Calculated properties

According to r2SCAN+rVV10, a short-circuited Al(001)/BaTiO3(001)/Al(001) capacitor with a tetragonal P4mm film (17 cation planes thick, ending in BaO, fcc Al strained to fit the film, started as one domain, polarity named as it started) (remark: not checked against measurements; the film split into two opposed domains, so its polarization and field are only means; an electrode reconstructed) has an out-of-plane strain at the film center relative to bulk with the same in-plane lattice parameters of -0.9 %.

At the r2SCAN+rVV10 level, t-KNbO3(001) (space group P4mm) between Co-terminated CoAl(001) electrodes in short circuit (16 cation planes thick, ending in NbO2 below and KO above, CsCl-type CoAl strained to fit the film, abrupt single-domain model, polarized toward the top interface, reached by spontaneous reversal from the opposite polarity) (remark: not checked against measurements) shows an out-of-plane strain at the film center relative to bulk with the same in-plane lattice parameters of -0.6 % and a mean out-of-plane polar cation–anion off-centring in the bulk material of 0.14 angstrom.

At the r2SCAN+rVV10 level, a short-circuited capacitor of tetragonal P4mm BaTiO3 (001) between a SrO-terminated SrRuO3(001) bottom electrode and an Al(001) top electrode (17 cation planes thick, ending in TiO2, cubic perovskite SrRuO3 and fcc Al strained to fit the film, abrupt single-domain model, polarized away from the top interface, reached by spontaneous reversal from the opposite polarity) (remark: not checked against measurements; an electrode reconstructed) shows an out-of-plane strain at the film center relative to bulk with the same in-plane lattice parameters of 0.2 %.

At the r2SCAN+rVV10 level, WZ Zn0.67Mg0.33O(0001) between (0001)-oriented titanium plates with no voltage across them (8 cation planes thick, ordered alloy with zigzag chains of the rarer cation, hcp Ti strained to fit the film, single domain) (remark: not checked against measurements; an electrode reconstructed; an interface reacted) shows an out-of-plane strain at the film center relative to bulk with the same in-plane lattice parameters of 0.2 %.

According to r2SCAN+rVV10, a short-circuited capacitor of tetragonal P4mm KNbO3(001) with TiN(001) electrodes (16 cation planes thick, ending in NbO2 below and KO above, rock-salt TiN strained to fit the film, started as one domain, polarized toward the top interface, polarity named as it started) (remark: not checked against measurements; the electrode is strained by up to 6.0%; the film split into two opposed domains, so its polarization and field are only means) has an out-of-plane strain at the film center relative to bulk with the same in-plane lattice parameters of -0.9 %.

According to r2SCAN+rVV10, a short-circuited Rh(001)/KNbO3(001)/Rh(001) capacitor with a tetragonal P4mm film (16 cation planes thick, ending in NbO2 below and KO above, fcc Rh strained to fit the film, abrupt single-domain model, polarized toward the top interface, reached by spontaneous reversal from the opposite polarity) (remark: not checked against measurements) has an out-of-plane strain at the film center relative to bulk with the same in-plane lattice parameters of -0.2 % and a mean out-of-plane polar cation–anion off-centring in the bulk material of 0.14 angstrom.